Simulation summary

the study of a defect (r2SCAN+rVV10, against HSE06's band edges) predicts that the H_i defect in tetragonal HgBe4Te5 (space group I-4) has a defect formation energy at mid-gap under the most favorable growth conditions of 1.78 eV. r2SCAN meta-GGA predicts that rhombohedral Co19Ir5 (space group R-3m) has a mean atomic volume of 11.8 Å3/atom. r2SCAN+rVV10 gives tetragonal ordered HgGe0.5Si0.5As2 (space group I-4) a theoretical density of 6.81 g/cm3, an energy relative to the most stable decomposition products of 43 meV/atom, a cohesive energy of 2.84 eV/atom and a D(EF) of 0.00 per eV per atom. r2SCAN+rVV10 gives Na3Cu26 (space group P4/mmm) a magnetization M of 0.00 μB per atom. HSE06 hybrid DFT predicts that trigonal BaBi2O6 (space group P-31m) has a theoretical band gap of 2.84 eV. In the lab, it shows an optical gap of 1.93 eV (diffuse reflectance). r2SCAN+U, scaled to measurement predicts that orthorhombic calcium gallate (CaGa2O4) (space group Pna2_1) has a r²SCAN+U emission energy Eem of Mn²⁺ of 2.16 eV. r2SCAN meta-GGA gives TiVGe (space group I4/mmm) a shear modulus of 69 GPa and an E-modulus of 179 GPa. DD-r2SCANH with spin-orbit coupling gives roquesite (copper indium sulfide) an offset of the lowest direct gap above the band gap computed with DD-r²SCANH of 0.00 eV. r2SCAN meta-GGA gives tetragonal Mn9Cu2Al5 (space group P4mm) a formation energy of -0.22 eV/atom. vdW-DF-cx gives trigonal W4As3S8 (space group P-3) a theoretical density of 6.73 g/cm3 and an energy relative to the most stable decomposition products of 24 meV/atom. QSGW gives orthorhombic GaAlSe3 (space group Cmc2_1) a QSGW direct band gap of 3.53 eV. r2SCAN meta-GGA gives tetragonal copper(I) perrhenate (CuReO4) (space group I-4) a shear modulus of 3 GPa and an E-modulus of 6 GPa.